According to HSE06, LaCrS3 (Pnma) has a calculated band gap of 1.06 eV.
At the r2SCAN level, CdBe2O3 (Pbcn) shows a calculated band gap of 2.47 eV.
At the r2SCAN level, CsK4GeO3(NH)(NH2) (P1) shows a calculated band gap of 3.05 eV.
According to HSE06, NaLiHgO2 (P4/nmm) has a calculated band gap of 3.47 eV.
At the r²SCAN+U+rVV10 level, Hg2MnF6 (P-1) shows a calculated band gap of 2.01 eV.
According to HSE06, Ba6Y2Al4O15 (C2) has a calculated band gap of 5.54 eV.
In the lab, MgSnO3 (phase not stated) shows an optical gap of 3.38 eV (film, direct allowed, spray-deposited from 1:1 Mg:Sn solution, annealed at 500 C, Tauc plot). According to HSE06, ilmenite-type magnesium metastannate has a calculated band gap of 4.60 eV.
According to HSE06, Ba3Gd4O9 (R32) has a calculated band gap of 4.60 eV.
According to HSE06+D3, ZnTe2O3F4 (Pmn21) has a calculated band gap of 5.03 eV.
According to r2SCAN, L10 NiPd has a calculated band gap of 0.00 eV.
At the r2SCAN level, CaGa2Si2 (P-3m1) (NSP calculation) shows a calculated band gap of 0.00 eV.
At the r2SCAN level, YAg3PdO4 (C2/m) shows a calculated band gap of 1.19 eV.